Calculated properties

Compound; Case; Method; Remark; Result
monoclinic HfO₂; substitutional S on the O site next to an O monovacancy (S_O–V_O), charge -1, spin 1/2, on the O site with 3 Hf at a mean 2.08 Å and the O site with 3 Hf at a mean 2.08 Å, about C1 symmetry, nucleus: Hf with 7 O at 2.07 to 2.26 Å, 3.09 Å from the atom with the most spin; hybrid DFT (HSE06); this charge is never the stable one; "∫(ρ↑ − ρ↓) dV over the atom's Voronoi cell 0.175 electrons; net s-electron spin within the atom's projector augmented-wave sphere 0.001 electrons; atomic p spin population ρp (PAW sphere) 0.003 electrons; d-orbital spin population in the atom's PAW sphere 0.141 electrons"
A-La₂O₃; substitutional Ti on the La site (Ti_La), charge +2, spin 1/2, about Cs symmetry, nucleus: La with 7 O at 2.34 to 2.80 Å, 2.8 Å from the atom with the most spin, mean of 2 alike; PBEsol on HSE06 geometries; -; ∫(ρ↑ − ρ↓) dV over the atom's Voronoi cell -0.005 electrons